In2GaP3 (space group I-4m2) was studied in r2SCAN, where its magnetic moment per atom equals 0.00 Bohr magnetons per atom.